Cu6Pb in #166 / DFT-r2SCAN / density 10.07 g/cm³ / mean distance to the nearest neighbour 2.459 Å / lattice constant a 4.102 Å / lattice constant c 19.99 Å / mean distance from the Pb site to its 8 nearest neighbours 2.781 Å
CeF6K2 in #189 / DFT-PBEsol / density 4.066 g/cm³ / mean distance to the nearest neighbour 2.347 Å / lattice constant a 6.509 Å / lattice constant c 3.698 Å / mean distance from the Ce site to its 9 nearest neighbours 2.318 Å [experimental value: a = 6.52, c = 3.71 Å (hexagonal)]